## Ca4SiTe2 in I-42d
hybrid DFT (HSE06) results
computed E_g: 1.61 eV

## PbSnS2 (lead tin sulfide) in Cm
vdW-DF3-opt2 results
computed E_g: 0.72 eV
measured: PbSnS2 (Pnma): optical gap 1.05 eV

## Zn2FeRu(P2O7)2 in P-1
r2SCAN+rVV10 results
computed E_g: 0.52 eV

## KLi3Si4O10 in C2/m
hybrid DFT (HSE06) results
computed E_g: 6.18 eV